First-principles data

The (110) surface of InN (F-43m) (3.5 Å film) was studied in revTPSS, where its calculated smallest direct gap equals 1.181 eV. In experiments on bulk InN (zincblende, F-43m), the band gap is 0.61 eV (direct).